Relaxed structures from a DFT study of RuSi (Pm-3m); in uniaxial strain normal to (110)

They can include metastable forms, forms that only their symmetry keeps from distorting, and reference structures, such as a clean host or a free molecule. Many lattices were held, and may come from another functional.

The crystal (RuSi), relaxed in r2SCAN with its uniaxial tensile strain held at 1.2% and no other strain:
{"group": "Cmmm", "cell": {"a": 4.12, "b": 4.169, "c": 2.913}, "sites": [["Ru", "2a", 0, 0, 0], ["Si", "2c", 0, 0.5, 0.5]]}

The crystal (RuSi), relaxed in r2SCAN with its uniaxial tensile strain held at 3% and no other strain:
{"group": "Cmmm", "cell": {"a": 4.12, "b": 4.243, "c": 2.913}, "sites": [["Ru", "2a", 0, 0, 0], ["Si", "2c", 0, 0.5, 0.5]]}

The crystal (RuSi), relaxed in r2SCAN with its uniaxial tensile strain held at 6% and no other strain:
{"group": "Cmmm", "cell": {"a": 4.12, "b": 4.367, "c": 2.913}, "sites": [["Ru", "2a", 0, 0, 0], ["Si", "2c", 0, 0.5, 0.5]]}

The crystal (RuSi), relaxed in r2SCAN with its uniaxial tensile strain held at 9% and no other strain:
{"group": "Cmmm", "cell": {"a": 4.12, "b": 4.491, "c": 2.913}, "sites": [["Ru", "2a", 0, 0, 0], ["Si", "2c", 0, 0.5, 0.5]]}

The crystal (RuSi), relaxed in r2SCAN with its uniaxial tensile strain held at 12% and no other strain:
{"group": "Cmmm", "cell": {"a": 4.12, "b": 4.614, "c": 2.913}, "sites": [["Ru", "2a", 0, 0, 0], ["Si", "2c", 0, 0.5, 0.5]]}

The crystal (RuSi), relaxed in r2SCAN with its uniaxial tensile strain held at 15% and no other strain:
{"group": "Cmmm", "cell": {"a": 4.12, "b": 4.738, "c": 2.913}, "sites": [["Ru", "2a", 0, 0, 0], ["Si", "2c", 0, 0.5, 0.5]]}

The crystal (RuSi), relaxed in r2SCAN with its uniaxial tensile strain held at 18% and no other strain:
{"group": "Cmmm", "cell": {"a": 4.12, "b": 4.861, "c": 2.913}, "sites": [["Ru", "2a", 0, 0, 0], ["Si", "2c", 0, 0.5, 0.5]]}

The crystal (RuSi), relaxed in r2SCAN with its uniaxial tensile strain held at 21% and no other strain:
{"group": "Cmmm", "cell": {"a": 4.12, "b": 4.985, "c": 2.913}, "sites": [["Ru", "2a", 0, 0, 0], ["Si", "2c", 0, 0.5, 0.5]]}

The crystal (RuSi), relaxed in r2SCAN with its uniaxial tensile strain held at 24% and no other strain:
{"group": "Cmmm", "cell": {"a": 4.12, "b": 5.109, "c": 2.913}, "sites": [["Ru", "2a", 0, 0, 0], ["Si", "2c", 0, 0.5, 0.5]]}

The crystal (RuSi), relaxed in r2SCAN with its uniaxial tensile strain held at 27% and no other strain:
{"group": "Cmmm", "cell": {"a": 4.12, "b": 5.232, "c": 2.913}, "sites": [["Ru", "2a", 0, 0, 0], ["Si", "2c", 0, 0.5, 0.5]]}

The crystal (RuSi), relaxed in PBEsol with its uniaxial tensile strain held at 1.2% and no other strain:
{"group": "Cmmm", "cell": {"a": 4.117, "b": 4.166, "c": 2.911}, "sites": [["Ru", "2a", 0, 0, 0], ["Si", "2c", 0, 0.5, 0.5]]}

The crystal (RuSi), relaxed in PBEsol with its uniaxial tensile strain held at 3% and no other strain:
{"group": "Cmmm", "cell": {"a": 4.117, "b": 4.24, "c": 2.911}, "sites": [["Ru", "2a", 0, 0, 0], ["Si", "2c", 0, 0.5, 0.5]]}

The crystal (RuSi), relaxed in PBEsol with its uniaxial tensile strain held at 6% and no other strain:
{"group": "Cmmm", "cell": {"a": 4.117, "b": 4.364, "c": 2.911}, "sites": [["Ru", "2a", 0, 0, 0], ["Si", "2c", 0, 0.5, 0.5]]}

The crystal (RuSi), relaxed in PBEsol with its uniaxial tensile strain held at 9% and no other strain:
{"group": "Cmmm", "cell": {"a": 4.117, "b": 4.487, "c": 2.911}, "sites": [["Ru", "2a", 0, 0, 0], ["Si", "2c", 0, 0.5, 0.5]]}

The crystal (RuSi), relaxed in PBEsol with its uniaxial tensile strain held at 12% and no other strain:
{"group": "Cmmm", "cell": {"a": 4.117, "b": 4.611, "c": 2.911}, "sites": [["Ru", "2a", 0, 0, 0], ["Si", "2c", 0, 0.5, 0.5]]}

The crystal (RuSi), relaxed in PBEsol with its uniaxial tensile strain held at 15% and no other strain:
{"group": "Cmmm", "cell": {"a": 4.117, "b": 4.734, "c": 2.911}, "sites": [["Ru", "2a", 0, 0, 0], ["Si", "2c", 0, 0.5, 0.5]]}

The crystal (RuSi), relaxed in PBEsol with its uniaxial tensile strain held at 18% and no other strain:
{"group": "Cmmm", "cell": {"a": 4.117, "b": 4.858, "c": 2.911}, "sites": [["Ru", "2a", 0, 0, 0], ["Si", "2c", 0, 0.5, 0.5]]}

The crystal (RuSi), relaxed in PBEsol with its uniaxial tensile strain held at 21% and no other strain:
{"group": "Cmmm", "cell": {"a": 4.117, "b": 4.981, "c": 2.911}, "sites": [["Ru", "2a", 0, 0, 0], ["Si", "2c", 0, 0.5, 0.5]]}

The crystal (RuSi), relaxed in PBEsol with its uniaxial tensile strain held at 24% and no other strain:
{"group": "Cmmm", "cell": {"a": 4.117, "b": 5.105, "c": 2.911}, "sites": [["Ru", "2a", 0, 0, 0], ["Si", "2c", 0, 0.5, 0.5]]}

The crystal (RuSi), relaxed in PBEsol with its uniaxial tensile strain held at 27% and no other strain:
{"group": "Cmmm", "cell": {"a": 4.117, "b": 5.228, "c": 2.911}, "sites": [["Ru", "2a", 0, 0, 0], ["Si", "2c", 0, 0.5, 0.5]]}

The crystal (RuSi), relaxed in PBEsol with its uniaxial tensile strain held at 30% and no other strain:
{"group": "Cmmm", "cell": {"a": 4.117, "b": 5.352, "c": 2.911}, "sites": [["Ru", "2a", 0, 0, 0], ["Si", "2c", 0, 0.5, 0.5]]}

The crystal (RuSi), relaxed in RPBE with its uniaxial tensile strain held at 1.2% and no other strain:
{"group": "Cmmm", "cell": {"a": 4.17, "b": 4.22, "c": 2.948}, "sites": [["Ru", "2a", 0, 0, 0], ["Si", "2c", 0, 0.5, 0.5]]}

The crystal (RuSi), relaxed in RPBE with its uniaxial tensile strain held at 3% and no other strain:
{"group": "Cmmm", "cell": {"a": 4.17, "b": 4.295, "c": 2.948}, "sites": [["Ru", "2a", 0, 0, 0], ["Si", "2c", 0, 0.5, 0.5]]}

The crystal (RuSi), relaxed in RPBE with its uniaxial tensile strain held at 6% and no other strain:
{"group": "Cmmm", "cell": {"a": 4.17, "b": 4.42, "c": 2.948}, "sites": [["Ru", "2a", 0, 0, 0], ["Si", "2c", 0, 0.5, 0.5]]}

The crystal (RuSi), relaxed in RPBE with its uniaxial tensile strain held at 9% and no other strain:
{"group": "Cmmm", "cell": {"a": 4.17, "b": 4.545, "c": 2.948}, "sites": [["Ru", "2a", 0, 0, 0], ["Si", "2c", 0, 0.5, 0.5]]}

The crystal (RuSi), relaxed in RPBE with its uniaxial tensile strain held at 12% and no other strain:
{"group": "Cmmm", "cell": {"a": 4.17, "b": 4.67, "c": 2.948}, "sites": [["Ru", "2a", 0, 0, 0], ["Si", "2c", 0, 0.5, 0.5]]}

The crystal (RuSi), relaxed in RPBE with its uniaxial tensile strain held at 15% and no other strain:
{"group": "Cmmm", "cell": {"a": 4.17, "b": 4.795, "c": 2.948}, "sites": [["Ru", "2a", 0, 0, 0], ["Si", "2c", 0, 0.5, 0.5]]}

The crystal (RuSi), relaxed in RPBE with its uniaxial tensile strain held at 18% and no other strain:
{"group": "Cmmm", "cell": {"a": 4.17, "b": 4.92, "c": 2.948}, "sites": [["Ru", "2a", 0, 0, 0], ["Si", "2c", 0, 0.5, 0.5]]}

The crystal (RuSi), relaxed in RPBE with its uniaxial tensile strain held at 21% and no other strain:
{"group": "Cmmm", "cell": {"a": 4.17, "b": 5.045, "c": 2.948}, "sites": [["Ru", "2a", 0, 0, 0], ["Si", "2c", 0, 0.5, 0.5]]}

The crystal (RuSi), relaxed in RPBE with its uniaxial tensile strain held at 24% and no other strain:
{"group": "Cmmm", "cell": {"a": 4.17, "b": 5.17, "c": 2.948}, "sites": [["Ru", "2a", 0, 0, 0], ["Si", "2c", 0, 0.5, 0.5]]}

The crystal (RuSi), relaxed in RPBE with its uniaxial tensile strain held at 27% and no other strain:
{"group": "Cmmm", "cell": {"a": 4.17, "b": 5.295, "c": 2.948}, "sites": [["Ru", "2a", 0, 0, 0], ["Si", "2c", 0, 0.5, 0.5]]}
